First-principles data

| Crystal | Case | Method | Remark | Result |
|---|---|---|---|---|
| reaction Ni(dmap)2* → Ni(CH3N(CH3)CH2C(CH3)O)(dmap)* + H* on Ni/Si-terminated NiSi(111) precovered with 1.3 dmap per nm² | 1.54 nm² cell, dmap: 1-dimethylamino-2-propoxide | harmonic transition-state theory on optB88-vdW//rev-vdW-DF2 | the same calculation in rev-vdW-DF2 missed its lab check on clean surfaces' barriers; the barrier may be far too high, as the path may not begin at the reactant's lowest pose; may be too fast, as any rise to the separated fragments isn't counted | log10(k1/s⁻¹), forward step, T = 200 °C -7.4; log10(k1/s⁻¹), forward step, T = 300 °C -3.5; log10(k1/s⁻¹), forward step, T = 400 °C -0.6; log10 of the reactive sticking coefficient at 300 °C, neglecting site blocking by the layer 0.0 |
| SiH2Br(ads) → SiHBr(ads) + H(ads) on HfSi(210) (Si termination, b < c < a setting) | - | harmonic transition-state theory on optB88-vdW//rev-vdW-DF2 | the same calculation in rev-vdW-DF2 missed its lab check on barriers | log10(k1/s⁻¹), forward step, T = 200 °C 8.9; log10(k1/s⁻¹), forward step, T = 300 °C 9.6; log10(k1/s⁻¹), forward step, T = 400 °C 10.1; log10 of the reverse rate constant in s⁻¹ at 300 °C, per site at unit coverages 10.6 |
| CH3C(CH2)NC(CH3)NCH(CH2)CH2_ads → CH2CH(CH2)NC(CH3)NC(CH2)CH2_ads + H_ads on aluminum-terminated NiAl(100) | - | harmonic transition-state theory on rev-vdW-DF2 | this method missed its lab check on barriers | log10(k1/s⁻¹), forward step, T = 200 °C 7.3; log10(k1/s⁻¹), forward step, T = 300 °C 8.3; log10(k1/s⁻¹), forward step, T = 400 °C 9.1; log10 of the reverse rate constant in s⁻¹ at 300 °C, per site at unit coverages 2.9 |
| the reaction Si2Cl6* → SiCl2SiCl3* + Cl* on Si-terminated NiSi2(111) precovered with 5.2 CH2CHCH2 per nm² | 1.15 nm² cell | harmonic transition-state theory on rev-vdW-DF2 | this method missed its lab check on clean surfaces' barriers; the surface itself rearranges; the layer has a lower arrangement that the search missed; the search may have missed a lower arrangement of the layer; the barrier may be too low, as DFT didn't follow the whole path; may be too fast, as any rise to the separated fragments isn't counted | log10(k1/s⁻¹), forward step, T = 200 °C -9.1; log10(k1/s⁻¹), forward step, T = 300 °C -5.3; log10(k1/s⁻¹), forward step, T = 400 °C -2.6 |
| the reaction MoH2(EtCp)2* → MoH2(cyclo[C(CH2CH2)CHCHCHCH])(EtCp)* + H* on Mo(110) | - | harmonic transition-state theory on RPBE//rev-vdW-DF2 | an adsorbate's ring lies on the surface, and has nearly left its metal; it probably has a faster way to split | log10(k1/s⁻¹), forward step, T = 200 °C 3.0; log10(k1/s⁻¹), forward step, T = 300 °C 4.6; log10(k1/s⁻¹), forward step, T = 400 °C 5.8; log10 of the reverse rate constant in s⁻¹ at 300 °C, per site at unit coverages 3.0 |
| reaction Al(N(CH3)3)* → Al* + N(CH3)3* on Al-terminated D023-ZrAl3(110) | - | harmonic transition-state theory on rev-vdW-DF2 | this method missed its lab check on barriers | log10(k1/s⁻¹), forward step, T = 200 °C 9.4; log10(k1/s⁻¹), forward step, T = 300 °C 10.1; log10(k1/s⁻¹), forward step, T = 400 °C 10.6; log10 of the reverse rate constant in s⁻¹ at 300 °C, per site at unit coverages 7.3 |
| reaction Hf(CH3O)(MeCp)2(CH3)* → Hf(cyclo[C(CH2)CHCHCHCH])(CH3O)(MeCp)(CH3)* + H* on Hf/N-terminated HfN(100) | - | harmonic transition-state theory on rev-vdW-DF2 | this method missed its lab check on barriers | log10(k1/s⁻¹), forward step, T = 200 °C 1.3; log10(k1/s⁻¹), forward step, T = 300 °C 3.1; log10(k1/s⁻¹), forward step, T = 400 °C 4.4; log10 of the reactive sticking coefficient at 300 °C 0.0 |
| the reaction Ta(CH3OH)(CH3O)4(NH)* → Ta(CH3O)4(NH)* + CH3OH* on N-terminated ε-TaN(10-11) | - | harmonic transition-state theory on optB88-vdW//rev-vdW-DF2 | the same calculation in rev-vdW-DF2 missed its lab check on barriers; an earlier saddle may be higher; no saddle was found on the path | log10(k1/s⁻¹), forward step, T = 200 °C 12.5; log10(k1/s⁻¹), forward step, T = 300 °C 12.7; log10(k1/s⁻¹), forward step, T = 400 °C 12.8; log10 of the reverse rate constant in s⁻¹ at 300 °C, per site at unit coverages 0.1 |
| IrO(cod)* → IrO* + cod* over the Ir(100) slab | cod: 1,5-cyclooctadiene | harmonic transition-state theory on rev-vdW-DF2 | this method missed its lab check on barriers; further bonds break past the saddle | log10(k1/s⁻¹), forward step, T = 200 °C -11.5; log10(k1/s⁻¹), forward step, T = 300 °C -7.0; log10(k1/s⁻¹), forward step, T = 400 °C -3.8; log10 of the reverse rate constant in s⁻¹ at 300 °C, per site at unit coverages -15.1 |
| reaction AlH(CH3)2* → AlH(CH3)* + CH3* on Al-terminated γ-TiAl(110) precovered with 7.3 I per nm² | 1.37 nm² cell | harmonic transition-state theory on r2SCAN+rVV10//rev-vdW-DF2 | the same calculation in rev-vdW-DF2 missed its lab check on clean surfaces' barriers; the surface itself rearranges; the layer rearranges into a lower form than its reference; an adsorbed state may be short-lived; the layer has a lower arrangement that the search missed; the barrier may be too high, as the path starts above the reactants' lowest state; counts from the reactant's rearranged layer; the top may be too high, as its layer is in a higher form than the reactant's; the search may have missed a lower arrangement of the layer; may include a further rebuilding of the surface; no saddle was found on the path; the slab's lower magnetic state isn't used | log10(k1/s⁻¹), forward step, T = 200 °C 3.1; log10(k1/s⁻¹), forward step, T = 300 °C 4.9; log10(k1/s⁻¹), forward step, T = 400 °C 6.2 |
| reaction SiH3Cl* → SiH3* + Cl* on Si-terminated MnP-type RhSi(011) (axes b < a < c) precovered with 4.4 CH2CHCH2 per nm² | 1.58 nm² cell | harmonic transition-state theory on r2SCAN+rVV10//rev-vdW-DF2 | the same calculation in rev-vdW-DF2 missed its lab check on clean surfaces' barriers; an adsorbed state may be short-lived; the layer rearranges into a higher form than its reference, and a lower one may exist; the path may rise further; only an estimate, as no saddle converged | log10(k1/s⁻¹), forward step, T = 200 °C -2.1; log10(k1/s⁻¹), forward step, T = 300 °C 0.3; log10(k1/s⁻¹), forward step, T = 400 °C 1.9 |
| reaction Ru(C6H6)(chd)* → Ru(C6H6)* + chd* on Ru(0001) precovered with 7.5 CO per nm² | 1.59 nm² cell, chd: 1,3-cyclohexadiene | harmonic transition-state theory on rev-vdW-DF2 | this method missed its lab check on clean surfaces' barriers; the barrier may be too high, as the path starts above the reactants' lowest state; the path may rise further; only an estimate, as no saddle converged; may be too fast, as any rise to the separated fragments isn't counted | log10(k1/s⁻¹), forward step, T = 200 °C -9.6; log10(k1/s⁻¹), forward step, T = 300 °C -5.7; log10(k1/s⁻¹), forward step, T = 400 °C -3.0 |